{"formula": "reaction Ti(CH3CH(CH3)O)4(NH)* → Ti(CH3CH(CH3)O)4* + NH* on N/Ti-terminated TiN(100)", "xc": "optB88-vdW//rev-vdW-DF2", "remark": "this method puts whole depositions too far uphill", "ΔE of reaction with adsorbates at infinite separation [eV]": 0.56}
{"formula": "amorphous indium-gallium oxide (1:5 In:Ga)", "case": "O atom (bonded to 1 In and 2 Ga; 2.66 Å from the defect) at interstitial H (charge -1; as H on metal; nearest metals Ga at 1.5 Å, Ga at 2.5 Å, In at 2.5 Å, Ga at 3.0 Å and Ga at 3.2 Å)", "xc": "LAK on r2SCAN geometries", "remark": "such values missed their lab check; a learned potential made the glass; usually not the lowest form at this charge; includes a lasting rearrangement of the glass", "¹⁷O quadrupolar coupling constant C_Q [MHz]": 4.86}
{"formula": "Al2O3 in the amorphous state", "case": "reaction Al-O + NH3 → Al-NH2 + H-O of one molecule with one Al-O bond, for one 1.82 Å Al–O linkage taken as typical, its attacked Al having 5 bonds to O and its outgoing O bridging 3 Al at 118° and 132° to the linkage, computed at the transition state", "xc": "r2SCAN+rVV10", "remark": "a learned potential made the glass; other bonds change too; the attacked bond doesn't fully break", "Bader charge on the attacked Al atom [e]": 2.49, "net Bader charge on the departing O [e]": -1.55, "net atomic charge of the molecule's N from Bader analysis [e]": -1.53, "Bader charge of the transferred hydrogen [e]": 0.58}
{"formula": "reaction TiHCpCl2* + H* → TiCpCl2* + H2* on Al-terminated γ-TiAl(110)", "xc": "r2SCAN+rVV10//rev-vdW-DF2", "remark": "the same calculation in rev-vdW-DF2 missed its lab check; the energy of spin polarization is rev-vdW-DF2's; only an estimate, as no saddle converged; the slab's lower magnetic state isn't used", "activation energy Ea (reference: reactants adsorbed separately) [eV]": 1.08}